Simulation summary

AM05 run on wurtzite CdTe [P63mc], neutral Cd vacancy, 36-atom cell, Te-rich (remark: doubtful: it includes the strain energy of another functional's geometry) finished: ΔEf = 1.60 eV
optB88-vdW run on LaSbTe [P4/nmm, tetragonal], neutral La vacancy, vs. pure elements, 24 atoms/cell finished: ΔEf = 5.94 eV
MACE-MPA-0+D3(BJ) (machine-learned potential) run on Mg2GaAl3O8 [P1, triclinic], neutral Mg vacancy (site 2 of 2), vs. pure elements, 28 atoms/cell finished: ΔEf = 7.86 eV
MS2 run on GeSiCSn [P6_3mc, hexagonal], neutral antisite Sn on the Si sublattice, vs. pure elements, 32 atoms/cell (remark: doubtful: it includes the strain energy of another functional's geometry) finished: ΔEf = 1.37 eV
PBE+D3 run on In4TeSe2S [R3m, rhombohedral], neutral In vacancy (site 3 of 4), vs. pure elements, 32 atoms/cell (remark: doubtful: it includes the strain energy of another functional's geometry) finished: ΔEf = 2.44 eV
DFT-PBEsol run on HfTiSi4 [Amm2], neutral Ti-on-Hf antisite, 30-atom cell, from the pure elements finished: ΔEf = 0.09 eV
DFT-PBEsol run on LiNbO2 [P63/mmc], neutral O interstitial, 32-atom cell, from the pure elements (remark: doubtful: it includes the strain energy of another functional's geometry) finished: ΔEf = 1.23 eV
DFT-r2SCAN run on Sn4C3Ge [R3m], neutral C interstitial, 32-atom cell, from the pure elements finished: ΔEf = 2.41 eV
SevenNet-l3i5 (machine-learned potential) run on HfZr3O8 [Amm2, orthorhombic], neutral antisite Hf on the Zr sublattice (site 1 of 2), vs. pure elements, 24 atoms/cell finished: ΔEf = -0.58 eV
DFT-PBEsol run on Ba3HfTi2O9 [Cmm2], neutral O vacancy (next to 2 Hf), 30-atom cell, from the pure elements finished: ΔEf = 6.69 eV
DFT-r2SCAN run on Mg2Zr3O8 [P63mc], neutral Zr-on-Mg antisite (4-fold site), 26-atom cell, from the pure elements finished: ΔEf = 0.80 eV
DFT-PBE run on Nb2Mo2CN3 [P3m1], neutral C-on-N antisite (site 2 of 3), 32-atom cell, from the pure elements (remark: doubtful: it includes the strain energy of another functional's geometry) finished: ΔEf = 1.16 eV
DFT (LDA) run on InGaO3 [P6_3/mmc, hexagonal], neutral antisite In on the Ga sublattice, vs. pure elements, 30 atoms/cell (remark: doubtful: it includes the strain energy of another functional's geometry) finished: ΔEf = 0.75 eV
PET-OMat-S (machine-learned potential) run on Ru5Pt3 [Pmm2, orthorhombic], neutral Ru vacancy (site 1 of 5), Pt-rich environment, 32 atoms per supercell finished: ΔEf = 1.76 eV
DFT-PBE run on δ-molybdenum mononitride [P6_3mc, hexagonal], neutral H in an interstitial position, N-rich environment, 32 atoms per supercell (remark: doubtful: it includes the strain energy of another functional's geometry) finished: ΔEf = 2.26 eV
DFT (LDA) run on TiSnSe4 [P-3m1], neutral Sn-on-Ti antisite, 24-atom cell, from the pure elements finished: ΔEf = 2.79 eV
PET-OMat-S (machine-learned potential) run on Fe3Sn [Fm-3m], neutral Fe vacancy (next to 4 Fe and 4 Sn), 32-atom cell, Sn-rich finished: ΔEf = 0.15 eV
r2SCAN+D3(BJ) run on Y2GaInN4 [R-3m, rhombohedral], neutral In vacancy, vs. pure elements, 32 atoms/cell (remark: doubtful: it includes the strain energy of another functional's geometry) finished: ΔEf = 6.25 eV
DFT-PBEsol run on BeZn3S4 [R3m, rhombohedral], neutral Zn vacancy (site 2 of 3), vs. pure elements, 32 atoms/cell finished: ΔEf = 3.85 eV
DFT-PBE run on strontium nitride chloride [R-3m, rhombohedral], neutral Cl vacancy, in-plane strain: +1% biaxial, plane: (0001), cell size: 28 atoms, μi = μi(pure element) (remark: doubtful: it includes the strain energy of another functional's geometry) finished: ΔEf = 4.57 eV
DFT-r2SCAN run on Ge7Si3 [Cm, monoclinic], neutral Ge vacancy (site 6 of 7), Si-rich environment, 30 atoms per supercell (remark: doubtful: it includes the strain energy of another functional's geometry) finished: ΔEf = 2.91 eV
DFT-PBEsol run on In4SbP3 [P-43m, cubic], neutral antisite P on the Sb sublattice, vs. pure elements, 32 atoms/cell finished: ΔEf = -0.54 eV
DFT-PBE run on MgZnO2 [P3m1, trigonal], neutral O vacancy (next to 3 Mg and 1 Zn), vs. pure elements, 36 atoms/cell finished: ΔEf = 5.29 eV
DFT-PBE run on Si2CGe [P3m1, trigonal], neutral antisite C on the Si sublattice (next to 4 Ge), vs. pure elements, 32 atoms/cell finished: ΔEf = 0.53 eV
RPBE run on Ta3TiC4 [P4/mmm, tetragonal], neutral Ti vacancy, vs. pure elements, 32 atoms/cell (remark: doubtful: it includes the strain energy of another functional's geometry) finished: ΔEf = 5.35 eV
DFT-r2SCAN run on Ge13Si [R3m, rhombohedral], neutral Ge vacancy (site 4 of 13), Ge-rich environment, 42 atoms per supercell (remark: doubtful) finished: ΔEf = 2.78 eV
PET-OMat-S (machine-learned potential) run on WMoSeTe3 [P3m1, trigonal], neutral Te vacancy (site 1 of 3), vs. pure elements, 24 atoms/cell (remark: doubtful: it includes the strain energy of another functional's geometry) finished: ΔEf = 2.39 eV
DFT-r2SCAN run on GeSiO4 [Cmmm, orthorhombic], neutral Si vacancy, vs. pure elements, 24 atoms/cell finished: ΔEf = 15.13 eV
PET-OMAD-S (machine-learned potential) run on tetragonal zirconium dihydride, neutral native H interstitial, H-rich environment, 24 atoms per supercell finished: ΔEf = 0.17 eV
PET-OMat-S+D3(BJ) (machine-learned potential) run on ScAlN2 [P4/mmm, tetragonal], neutral Sc vacancy, vs. pure elements, 32 atoms/cell finished: ΔEf = 9.50 eV
LAK run on Sr5Si3 [I4/mcm, tetragonal], neutral Si vacancy (8-fold site), Si-rich environment, 32 atoms per supercell (remark: doubtful: it includes the strain energy of another functional's geometry) finished: ΔEf = 1.66 eV
DFT-r2SCAN run on half-Heusler YAuPb, neutral antisite Au on the Y sublattice, vs. pure elements, 24 atoms/cell finished: ΔEf = 3.77 eV